CdHgZnS3 (space group P3m1) by PBEsol -> energy of formation -0.5 eV per atom
BaPbTiSnO6 (space group I-4) by PBE (remark: doubtful: it includes the strain energy of another functional's geometry) -> energy of formation -2.2 eV per atom
LiFeAl10O17 (lithium iron aluminum oxide) (space group R3m) by PBE+U -> energy of formation -3.2 eV per atom
ScBa2BiO6 (scandium barium bismuth oxide) (space group P4/mmm) by PBEsol -> energy of formation -2.5 eV per atom
CuSb2GaTe5 (space group P3m1) by rVV10 -> energy of formation -0.1 eV per atom
W3O5Se4 (space group Amm2) by rev-vdW-DF2 -> energy of formation -1.1 eV per atom
Al3As2Sb (space group C222) by r²SCAN -> energy of formation -0.5 eV per atom
CaCu5 intermetallic (space group P6/mmm) by SCAN -> energy of formation -0.1 eV per atom
CoAl intermetallic (space group R-3m) by r²SCAN (remark: doubtful: it includes the strain energy of another functional's geometry) -> energy of formation -0.2 eV per atom [measured: CoAl (B2, Pm-3m): formation enthalpy -108.4 kJ/mol]
BiSeCl (space group Pnma) by PBE+D3(BJ) -> energy of formation -0.7 eV per atom
LiLaW2S8 (lithium lanthanum tungsten sulfide) (space group I-4) by PBE (remark: doubtful: it includes the strain energy of another functional's geometry) -> energy of formation -0.8 eV per atom
HfZr3Se8 (space group Pmm2) by revPBE (remark: doubtful: it includes the strain energy of another functional's geometry) -> energy of formation -1.0 eV per atom